isolated Ru adatom on Ni(111) under 1.5% biaxial tensile strain; RPBE; distance to the nearest Ni atom (at its lowest site): 2.35 Å; height above the clean surface's outermost atom (at its lowest site): 1.78 Å; Bader charge (at its lowest site): 0.03 e; magnitude of its Hirshfeld spin moment (at its lowest site): 2.42 μB; energy in the hcp hollow less that in the fcc hollow: -0.041 eV